DFT results

1. near-interfacial oxygen vacancy in the Al2O3/Ge(001) system, 6.0 Å into the amorphous Al2O3 from interface 1, the upper (001) face of Ge against Al2O3, at a site bonded to 3 Al, Fermi level at the VBM of Ge, against O2 molecules: HSE (remark: one site in one model; includes a wider rearrangement of the stack; not checked against measurements) formation energy for a defect charge of +1 5.27 eV, formation energy for a defect charge of 0 6.57 eV
2. SiH3SiH2 on EtCp-precovered (1.9 nm⁻²) Ni/Si-terminated NiSi(111), A = 1.54 nm²: optB88-vdW//rev-vdW-DF2 (remark: the same calculation in rev-vdW-DF2 missed its lab check on clean surfaces) ΔE_f [SiH4(g)/H2(g) reference] -1.11 eV
3. interstitial F near the interface of amorphous Al2O3 on amorphous InGaZn4O7, 5.3 Å into the amorphous Al2O3 from interface 1, bonded to 2 Al at charge +1, bonded to 1 Al at charge -1, Fermi level at the VBM of amorphous InGaZn4O7, against F2 molecules: r²SCAN (remark: one site in one model; includes a wider rearrangement of the stack; not checked against measurements) formation energy for a defect charge of 0 -0.93 eV
4. N adatom on Mo(110) precovered with 8.9 Cl atoms per nm², A = 1.12 nm²: rev-vdW-DF2 (remark: this method missed its lab check on clean surfaces; the layer rearranges into a higher form than its reference, and a lower one may exist) ΔE_f [NH3(g)/H2(g) reference] -0.13 eV, ΔΔE_ads vs. clean surface (positive = weaker binding) 0.81 eV
5. AlH2(N(CH3)3)* on Al-terminated NiAl(100): rev-vdW-DF2 (remark: this method missed its lab check) formation energy taking Al(s), CH4(g), NH3(g) and H2(g) as the reference states 0.41 eV
6. Si vacancy near the interface of a SiO2 layer on 4H-SiC(1-100), 0.2 Å into the 4H-SiC from interface 2, at a site bonded to 3 C + 1 O, Fermi level at the VBM of 4H-SiC, against Si: HSE (remark: one site in one model; the defect moves or rebonds away from this site; not checked against measurements) formation energy for a defect charge of +2 5.23 eV, formation energy for a defect charge of +1 6.31 eV, formation energy for a defect charge of 0 8.05 eV
7. CO-precovered Rh(111) (9.9 CO per nm²) with adsorbed NH2NH, A = 1.01 nm²: rev-vdW-DF2 (remark: this method missed its lab check on clean surfaces) ΔE_f [NH3(g)/H2(g) reference] 0.51 eV, ΔΔE_ads vs. clean surface (positive = weaker binding) 0.06 eV
8. Cu(P(CH3)3)Cp adsorbed on Al-terminated θ-CuAl2(001) precovered with 2.7 CH3CH(CH2)CH3 per nm², 1.83 nm² cell: rev-vdW-DF2 (remark: this method missed its lab check on clean surfaces; the search may have missed a lower arrangement of the layer) formation energy (against Cu(P(CH3)3)Cp(g)) -1.83 eV, ΔΔE_ads vs. clean surface (positive = weaker binding) -0.07 eV
9. HCO on O/Ru(0001) at an O precoverage of 11.8 atoms/nm², A = 1.02 nm²: rev-vdW-DF2 (remark: this method missed its lab check on clean surfaces) ΔE_f (vs. CH4(g), H2O(g), H2(g)) 1.92 eV
10. SiCl3 adsorbed on Si-terminated Mo3Si(110) with 5.9 × 10¹⁴ atoms/cm² of predeposited Si, A = 1.35 nm²: rev-vdW-DF2 (remark: this method missed its lab check on clean surfaces) ΔE_f (vs. HCl(g), SiH4(g), H2(g)) -2.99 eV, ΔΔE_ads vs. clean surface (positive = weaker binding) 0.74 eV
11. Ir(cyclo[C(CH2CH2)CHCHCHCH]) adsorbed on Ir(100): optB88-vdW//rev-vdW-DF2 (remark: the same calculation in rev-vdW-DF2 missed its lab check; an adsorbate's ring lies on the surface, and has nearly left its metal) formation energy w.r.t. Ir(s) + CH4(g) + H2(g) 4.95 eV
12. Co(CH3N(CH2)CH2CH2N(CH3)CH3) adsorbed on Co/Si-terminated CoSi2(110): optB88-vdW//rev-vdW-DF2 (remark: the same calculation in rev-vdW-DF2 missed its lab check) formation energy taking Co(s), CH4(g), NH3(g) and H2(g) as the reference states 3.91 eV